DFT results

- Ni<sub>3</sub>CuGa<sub>2</sub> (space group #164): r2SCAN unscreened plasma energy of free electrons 5.74 eV, least unscreened plasma energy over polarisations 5.26 eV, lowest plasmon 14.90 eV, plasmonic quality −ε1/ε2 at 633 nm 0.40, sunlight absorbed by an opaque piece 37 %, daylight through a 10 nm film 38 %
- RhPd<sub>3</sub>Sb<sub>2</sub> (space group #12): r2SCAN unscreened plasma energy of free electrons 3.89 eV, least unscreened plasma energy over polarisations 3.30 eV, lowest plasmon 14.02 eV, plasmonic quality −ε1/ε2 at 633 nm 0.15, sunlight absorbed by an opaque piece 39 %, daylight through a 10 nm film 18 %
- V<sub>2</sub>ZnAl (space group #123): r2SCAN unscreened plasma energy of free electrons 3.33 eV, least unscreened plasma energy over polarisations 2.84 eV, lowest plasmon 16.75 eV, sunlight absorbed by an opaque piece 46 %, daylight through a 10 nm film 15 %, width of hyperbolic range 0.00 eV
- Mg<sub>4</sub>Ni<sub>5</sub>Bi<sub>4</sub> (space group #160): r2SCAN unscreened plasma energy of free electrons 4.01 eV, least unscreened plasma energy over polarisations 3.14 eV, lowest plasmon 14.30 eV, sunlight absorbed by an opaque piece 46 %, daylight through a 10 nm film 32 %, width of hyperbolic range 0.00 eV
- BaAuAl (space group #198): r2SCAN unscreened plasma energy of free electrons 1.92 eV, lowest plasmon 9.36 eV, plasmonic quality −ε1/ε2 at 633 nm 0.10, sunlight absorbed by an opaque piece 45 %, daylight through a 10 nm film 27 %, mean interband ε2 from 800 to 2500 nm 29
- TiPd<sub>6</sub>Al<sub>5</sub> (space group #71): r2SCAN unscreened plasma energy of free electrons 4.07 eV, least unscreened plasma energy over polarisations 3.10 eV, lowest plasmon 16.96 eV, plasmonic quality −ε1/ε2 at 633 nm 0.57, sunlight absorbed by an opaque piece 37 %, daylight through a 10 nm film 31 %
- LaNi2Zn5 (space group Immm): r2SCAN unscreened plasma energy of free electrons 5.08 eV, least unscreened plasma energy over polarisations 4.24 eV, lowest plasmon 12.98 eV, plasmonic quality −ε1/ε2 at 633 nm 0.79, sunlight absorbed by an opaque piece 30 %, daylight through a 10 nm film 30 %
- Mg<sub>3</sub>PtAg<sub>2</sub> (space group #123): r2SCAN unscreened plasma energy of free electrons 7.54 eV, least unscreened plasma energy over polarisations 6.81 eV, lowest plasmon 7.70 eV, plasmonic quality −ε1/ε2 at 633 nm 1.5, sunlight absorbed by an opaque piece 18 %, daylight through a 10 nm film 31 %
- Ho<sub>3</sub>Cu<sub>4</sub>Sn<sub>4</sub> (space group #71): r2SCAN unscreened plasma energy of free electrons 3.20 eV, least unscreened plasma energy over polarisations 2.53 eV, lowest plasmon 14.35 eV, sunlight absorbed by an opaque piece 49 %, daylight through a 10 nm film 24 %, width of hyperbolic range 0.00 eV
- NiCu5Au4 (space group P4/mmm): r2SCAN unscreened plasma energy of free electrons 6.86 eV, least unscreened plasma energy over polarisations 6.67 eV, plasmonic quality −ε1/ε2 at 633 nm 0.98, sunlight absorbed by an opaque piece 26 %, daylight through a 10 nm film 35 %, width of hyperbolic range 0.00 eV
- BaY5Zn6 (space group Cmmm): r2SCAN unscreened plasma energy of free electrons 2.98 eV, least unscreened plasma energy over polarisations 2.65 eV, lowest plasmon 12.07 eV, plasmonic quality −ε1/ε2 at 633 nm 0.01, sunlight absorbed by an opaque piece 45 %, daylight through a 10 nm film 27 %
- ScHf<sub>4</sub>Ti (space group #5): r2SCAN unscreened plasma energy of free electrons 2.90 eV, least unscreened plasma energy over polarisations 2.50 eV, lowest plasmon 7.69 eV, sunlight absorbed by an opaque piece 43 %, daylight through a 10 nm film 18 %, width of hyperbolic range 0.00 eV
- TbNi4Au (space group F-43m, cubic): r2SCAN unscreened plasma energy of free electrons 3.24 eV, lowest plasmon 10.58 eV, plasmonic quality −ε1/ε2 at 633 nm 0.37, sunlight absorbed by an opaque piece 37 %, daylight through a 10 nm film 21 %, mean interband ε2 from 800 to 2500 nm 46
- Mg<sub>8</sub>Au<sub>2</sub>Al (space group #44): r2SCAN unscreened plasma energy of free electrons 5.59 eV, least unscreened plasma energy over polarisations 5.35 eV, lowest plasmon 11.26 eV, plasmonic quality −ε1/ε2 at 633 nm 0.46, sunlight absorbed by an opaque piece 27 %, daylight through a 10 nm film 14 %
- BaPtIn6 (space group P4/mmm): r2SCAN unscreened plasma energy of free electrons 4.81 eV, least unscreened plasma energy over polarisations 3.42 eV, lowest plasmon 11.18 eV, plasmonic quality −ε1/ε2 at 633 nm 0.07, sunlight absorbed by an opaque piece 37 %, daylight through a 10 nm film 19 %
- Y<sub>2</sub>MgIn (space group #123): r2SCAN unscreened plasma energy of free electrons 3.54 eV, least unscreened plasma energy over polarisations 3.46 eV, lowest plasmon 12.14 eV, plasmonic quality −ε1/ε2 at 633 nm 0.10, sunlight absorbed by an opaque piece 45 %, daylight through a 10 nm film 24 %
- YMg<sub>3</sub>Rh (space group #11): r2SCAN unscreened plasma energy of free electrons 3.77 eV, least unscreened plasma energy over polarisations 3.42 eV, lowest plasmon 11.54 eV, plasmonic quality −ε1/ε2 at 633 nm 0.56, sunlight absorbed by an opaque piece 33 %, daylight through a 10 nm film 31 %
- La<sub>2</sub>Pt<sub>4</sub>AlGe<sub>3</sub> (space group #115): r2SCAN unscreened plasma energy of free electrons 4.24 eV, least unscreened plasma energy over polarisations 2.54 eV, lowest plasmon 14.97 eV, plasmonic quality −ε1/ε2 at 633 nm 0.13, sunlight absorbed by an opaque piece 43 %, daylight through a 10 nm film 38 %
- Ba<sub>3</sub>Au<sub>2</sub>Ge<sub>2</sub> (space group #71): r2SCAN unscreened plasma energy of free electrons 2.35 eV, least unscreened plasma energy over polarisations 2.04 eV, lowest plasmon 10.09 eV, sunlight absorbed by an opaque piece 56 %, daylight through a 10 nm film 37 %, width of hyperbolic range 0.00 eV
- Cu<sub>5</sub>GaP (space group #123): r2SCAN unscreened plasma energy of free electrons 6.48 eV, least unscreened plasma energy over polarisations 6.17 eV, lowest plasmon 16.33 eV, plasmonic quality −ε1/ε2 at 633 nm 0.43, sunlight absorbed by an opaque piece 35 %, daylight through a 10 nm film 39 %
- VFe<sub>2</sub>Rh (space group #123): r2SCAN unscreened plasma energy of free electrons 4.77 eV, lowest plasmon 11.09 eV, sunlight absorbed by an opaque piece 38 %, daylight through a 10 nm film 9 %, width of hyperbolic range 0.00 eV, mean interband ε2 from 800 to 2500 nm 28
- Ta<sub>2</sub>Nb<sub>2</sub>In (space group #12): r2SCAN unscreened plasma energy of free electrons 3.47 eV, least unscreened plasma energy over polarisations 3.33 eV, lowest plasmon 19.59 eV, sunlight absorbed by an opaque piece 40 %, daylight through a 10 nm film 18 %, width of hyperbolic range 0.00 eV
- ScRu<sub>2</sub>Ge (space group #123): r2SCAN unscreened plasma energy of free electrons 5.15 eV, least unscreened plasma energy over polarisations 5.01 eV, lowest plasmon 17.99 eV, sunlight absorbed by an opaque piece 50 %, daylight through a 10 nm film 28 %, width of hyperbolic range 0.00 eV
- Ti<sub>2</sub>VMo (space group #225): r2SCAN unscreened plasma energy of free electrons 5.29 eV, lowest plasmon 9.94 eV, sunlight absorbed by an opaque piece 39 %, daylight through a 10 nm film 22 %, mean interband ε2 from 800 to 2500 nm 37